Computed values

- HfCo2 in Fd-3m, Fe_Co, on 1 of 16 sublattice sites: RPBE (remark: doubtful) DOS spin polarization near EF -30.30 %, net spin magnetic moment per cell 9.827 μ_B, maximum local spin moment 1.781 μ_B
- MgMnGe in P4/nmm, (001) surface, d_slab = 6.4 Å: DFT-PBE (remark: doubtful) DOS spin polarization near EF -48.27 %
- Ni6GaSi in P4/mmm, Pt_Ni (next to 8 Ni and 4 Si), 16.7% Pt-doped: DFT-PBEsol (remark: doubtful: the k-mesh, or the interpolation on it, may be too coarse) DOS spin polarization near EF -15.40 %, net spin magnetic moment per cell 0.622 μ_B, maximum local spin moment 0.133 μ_B
- CsGaRe2O6 in P4/mmm, N_O (4-fold site), 8.33% N-doped: DFT-PBEsol (remark: doubtful) DOS spin polarization near EF -13.51 %, net spin magnetic moment per cell 1.154 μ_B, maximum local spin moment 0.316 μ_B
- L11 NiCu in R-3m, neutral H interstitial, 32-atom cell: DFT (r2SCAN) (remark: doubtful) DOS spin polarization near EF -36.41 %
- NiGaS2Br2 in Pmm2: rVV10 DOS spin polarization near EF 33.53 %
- CdNiO2 in R-3m, neutral Ni vacancy, 28-atom cell: DFT-PBEsol (remark: doubtful) DOS spin polarization near EF 53.18 %
- Heusler TiFe2Sn in Fm-3m, Co_Fe, 12.5% Co-doped: DFT-PBEsol (remark: doubtful: the average over energy may be far from the value at the Fermi level itself, and can even change the other way) DOS spin polarization near EF 11.50 %